First-principles data

When Hf2TiO5 (space group No. 36) is calculated with DFT-HSE06, the largest local magnetic moment (spin contribution) is 1.395 Bohr magnetons.